amorphous mixed oxide of indium, gallium and zinc in the atomic proportions 1:1:4, Zn atom (bonded to 3 O; to 4 O without the defect; 3.74 Å from the defect) at interstitial H (charge -1; as a hydroxyl; nearest metals Ga at 2.5 Å, In at 2.5 Å, In at 2.6 Å, In at 2.7 Å and Zn at 2.8 Å) by r2SCAN (remark: not checked against measurements; a learned potential made the glass; it may ionize in a larger cell; metals trap two of the electrons, and in HSE06 such forms are almost never as stable as charge +1; includes a lasting rearrangement of the glass; without the cell's charged background, about 0.2 eV higher per unit of positive charge; with the core hole its sign may differ) → initial-state Zn 1s core-level binding energy shift relative to the Zn average in the defect-free film 0.73 eV, change in the atom's initial-state Zn 1s binding energy on introducing the defect 0.82 eV
gas-phase electron-impact dissociative ionization Cu(PF$_{3}$) + e⁻ → PF$_{3}$⁺ + Cu + 2e⁻ by CCSD(T)//ωB97X-D3(BJ) (remark: not checked against measurements) → 0 K thermochemical limit for the reaction 11.70 eV
gas-phase ion-pair formation e⁻ + Ru(PhEt)(dmbd) → Ru(PhEt)⁻ + dmbd⁺ + e⁻, PhEt: ethylbenzene, dmbd: 2,3-dimethylbutadiene by B2GP-PLYP-D3(BJ)//ωB97X-D3(BJ) (remark: not checked against measurements) → 0 K thermochemical limit for the reaction 12.09 eV
C interstitial at the asymmetric Σ75 (3 $\bar{4}$ 0)/(2 $\bar{1}$1 10) grain boundary in fcc Ir (misorientation 52.2°), number 19 of 160 candidate sites, most stable first, ranked by a machine-learned force field, solute areal density 0.9 nm⁻² by r2SCAN + Landauer transport (remark: this method missed its lab check on pure metals' clean boundaries) → Δγ$_{GB}$ (specific resistance change from the clean GB) 0.025 fΩ m², area-normalized resistance 0.612 fΩ m², average reflection probability R for electrons incident from the (3 $\bar{4}$ 0) grain 55.7 %, average reflection probability R for electrons incident from the (2 $\bar{1}$1 10) grain 55.0 %, area-normalized Landauer conductance 0.9041 ×10¹⁵ S/m²
titanium monosilicide (TiSi) (Pnma), single Ti self-diffusion hop by the vacancy mechanism, jump distance 3.19 Å, fractional displacement (-0.35, 0.5, 0.26) by PBEsol + a wind-force scattering model (remark: the same calculation in r2SCAN missed its lab check; may be far off, as the crystal has few carriers; its sign is often wrong in transition metals) → electron-wind coefficient K = Z*$_{wind}$ ρ for current along the jump (negative for a push along the electron flow) -93 uOhm cm
MoO(OH) adsorbed on the Mo (110) facet by RPBE//rev-vdW-DF2 (remark: the same calculation in rev-vdW-DF2 missed its lab check) → formation energy E$_{f}$ with respect to solid molybdenum and gaseous H$_{2}$O and H$_{2}$ -1.04 eV
Pd(111) at zero adsorbate coverage, etch step CH3F(g) → CH3 (on 1 Pd) + F (on 3 Pd) (CH3F breaking its C-F bond), cell area 1.05 nm² by rev-vdW-DF2//r2SCAN+rVV10 (remark: not checked against measurements; its electronic state is in doubt) → E(TS) − E(adsorbed state) 1.61 eV, energy of the TS referenced to the separated reactants 1.40 eV, reverse barrier 1.38 eV, overall energy barrier (largest energy rise from any state to any later state) 1.61 eV
(21$\bar{3}$0)-oriented 180° domain wall in MgSe with the wurtzite structure, stepped IDB* (a kink each 2½ cells), propagating through movement of those kinks, under +3% c-plane biaxial strain by HSE06 on r2SCAN+rVV10 geometries (remark: not checked against measurements; small changes of the gap are unreliable) → computed band-gap energy (of a single domain, on the supercell's k-mesh) 3.2 eV, computed band-gap energy (with the walls, on the supercell's k-mesh) 3.2 eV, valence-band edge shift with respect to the single domain 0.04 eV, conduction band edge relative to a single domain's 0.01 eV
amorphous Si$_{3}$N$_{4}$ with 4.3 NH$_{2}$ and 4.3 NH per nm², with adsorbed SiF$_{4}$, coverage 0.86 per nm², reacted: split into SiF3 (on N) and F (on Si), 1 Si-F bond opened by ωB97M-V//r2SCAN+rVV10 (remark: not checked against measurements; one small patch, and a learned potential made the glass; the surface is metastable, as it has a lower form; other products may be lower) → ΔE$_{ads}$, reactive, from the gas phase (exothermic < 0) -1.25 eV
gas-phase PO(OH) fragmentation yielding PO and OH by CCSD(T)//ωB97X-D3(BJ) (remark: not checked against measurements) → 0 K bond dissociation energy 4.72 eV
D022 Al3Ti(112) with a flat, clean surface, surface unit cell of area 110 Å² by PBEsol + Boltzmann transport (remark: the same calculation in r2SCAN missed its lab check on pure metals) → fraction of drift momentum lost in surface scattering, 1 - p (0 if specular) 0.713, dρ/d(1/t) per surface in the thick-film limit, averaged over transport directions 17.99 μΩ cm nm, resistivity size-effect coefficient per surface, Δρ × t, thick-film limit, transport along [11$\bar{1}$] 18.66 μΩ cm nm, resistivity size-effect coefficient per surface, Δρ × t, thick-film limit, transport along [1$\bar{1}$0] 17.36 μΩ cm nm, 1 - p, unrelaxed (0 for a specular surface) 0.699, excess resistivity × film thickness per surface, thick-film limit, assuming completely diffuse surface scattering 25.22 μΩ cm nm
gaseous GaMe(hfac), name: (hexafluoroacetylacetonato)(methyl)gallium by B2GP-PLYP-D3(BJ)//ωB97X-D3(BJ) (remark: not checked against measurements; a ground state's spin is unsure) → adiabatic electron affinity 1.58 eV, vertical detachment energy (VDE) of the anion 2.80 eV
the reaction SiFI2* → SiFI* + I* on Si-terminated NbSi2(10-12) by r2SCAN+rVV10//rev-vdW-DF2 (remark: the same calculation in rev-vdW-DF2 missed its lab check; the saddle has no imaginary mode on a rigid slab; the barrier may be too low, as DFT didn't follow the whole path) → activation energy (E$_{a}$) relative to the adsorbed reactant state 0.00 eV
bare TiN(100), surface Ti atom (bonded to 5 N, and to F of the adsorbate; 0.1 Å below the adsorbate-free surface's top heavy atom) beside reacted hexafluoroacetylacetone (enol) (split into C5H2F5O2 (on Ti) and F (on Ti)), coverage 0.86 per nm² by r2SCAN+rVV10 (remark: other products may be lower) → Ti-N bond length (min) 2.03 Å, max. Ti-N bond distance 2.12 Å, Ti(surface)-F(adsorbate) bond distance 2.38 Å
wurtzite Al$_{0.67}$Sc$_{0.33}$N(0001) film sandwiched between two Pt(111) electrodes under short-circuit boundary conditions, 8 cation planes thick, ordered alloy with zigzag chains of the rarer cation, fcc Pt strained to fit the film, abrupt single-domain model, with 1/3 H added for each outermost cation at its top interface, polarized toward the top interface, planes counted from the interface that the polarization points away from by r2SCAN+rVV10 (remark: not checked against measurements) → plane-resolved DOS at E = E$_{F}$ in cation plane no. 7 0.0054 per eV per cation, plane-resolved DOS at E = E$_{F}$ in cation plane no. 8 0.015 per eV per cation
single manganese atom on the (100) face of copper by RPBE (remark: the same calculation in r2SCAN+rVV10 missed its lab check on metal adatoms) → energy of adsorption from the free atom (negative for stable adsorption) -2.152 eV
As dangling bond (back-bonded to two Ga and one In) with added F near the Al$_{2}$O$_{3}$/In$_{0.5}$Ga$_{0.5}$As(110) interface, 0.6 Å below interface 1 on the In$_{0.5}$Ga$_{0.5}$As side, top Al$_{2}$O$_{3}$/In$_{0.5}$Ga$_{0.5}$As(110) interface by r2SCAN (remark: one site in one model; the defect moves or rebonds away from this site; the site was built around H, so may be tight; a lower structure may be missing; the passivant doesn't stay bonded at the defect; not checked against measurements) → binding energy (positive if bound) relative to interstitial F 8.0 Å into the In0.5Ga0.5As (Fermi level at the VBM of In0.5Ga0.5As) 1.81 eV, binding energy (positive if bound) relative to interstitial F 8.0 Å into the In0.5Ga0.5As (Fermi level at mid-gap of In0.5Ga0.5As) 1.81 eV, binding energy (positive if bound) relative to interstitial F 8.0 Å into the In0.5Ga0.5As (Fermi level at the CBM of In0.5Ga0.5As) 1.81 eV
amorphous mixed oxide of indium, gallium and zinc in the atomic proportions 3:1:2, In atom (bonded to 6 O; 3.74 Å from the defect) at an O vacancy holding two H (charge +2; as one H on metal and a hydroxyl; the missing O was bonded to 2 In, 1 Ga and 1 Zn; nearest metals In at 2.0 Å, In at 2.2 Å, Ga at 2.2 Å, Zn at 2.9 Å and Ga at 3.4 Å) by r2SCAN (remark: not checked against measurements; a learned potential made the glass; without the cell's charged background, about 0.2 eV higher per unit of positive charge; with the core hole its sign may differ) → initial-state In 1s core-level binding energy shift relative to the In average in the defect-free film 0.16 eV, change in the atom's initial-state In 1s binding energy on introducing the defect 0.16 eV
fragmentation of adsorbed SiI$_{3}$OCH(CH$_{3}$)$_{2}$ into CH$_{3}$CH(CH$_{3}$)O and SiI$_{3}$ adspecies on Si-terminated TiSi$_{2}$(111), Strukturbericht C54 by RPBE//rev-vdW-DF2 (remark: only an estimate, as no saddle converged) → transition-state energy relative to the gas-phase reactant 1.54 eV
otherwise uncovered silicon (001) surface with 2×1 periodicity, reaction CH3* + H* → CH4(g) (recombinative desorption) at neighbouring atoms of two dimers in one row (Si-CH3 and Ge-H), surface supercell of 2.36 nm² by r2SCAN+rVV10 → TS distance between the C and H atoms that become bonded 1.44 Å, TS bond length of the Si–C bond that is cleaved 2.08 Å, TS bond length of the Ge–H bond that is cleaved 1.89 Å, lower bound on ν$_{imag}$ at the transition state 1284 cm⁻¹
the aqueous equilibrium [Hg(NH3)5]²⁺ + NH3 ⇌ [Hg(NH3)6]²⁺ by r2SCAN-D4/SMD//B3LYP-D4 with 12 explicit outer waters (remark: the same calculation in ωB97M-V/SMD missed its lab check; the method's mean absolute error on like measurements is 1.9 log units) → log10 of the stability constant at 25 °C -1.9
YCu$_{4}$Al$_{8}$ (I4/mmm), r2SCAN-optimized geometry by PBEsol + Boltzmann transport with a constant mean free path (remark: the same calculation in r2SCAN missed its lab check) → apparent charge-carrier density from the modulus of the mean Hall constant at 295 K 19.7 ×10²² cm⁻³, Hall mobility μ$_{H}$ at 295 K per nanometer of mean free path 0.184 cm2/V·s
amorphous SiO2 with 2.1 OSiMe3 and 2.1 OH per nm², band of the O-H stretch of weakly hydrogen-bonded OH bonded to Si (2 modes per cell), 1.5 nm² cell by rev-vdW-DF2 (remark: such values missed their lab check in r2SCAN+rVV10; one small patch, and a learned potential made the glass) → intensity-weighted centroid of the harmonic frequencies 3584 cm⁻¹
silicon (100)-(2×1) with a single fluorine on each dimer atom, etch step (*Ge)(*Si)SiF2 → the surface without it + SiF2(g) (SiF2 leaving; once the site has reacted with 1 F2; Ge in place of one of the site's Si neighbours), cell area 1.18 nm² by HSE06-D3(BJ)//r2SCAN+rVV10 with a ωB97M-V cluster correction (remark: not checked against measurements) → reaction energy to the adsorbed products, before desorption 2.53 eV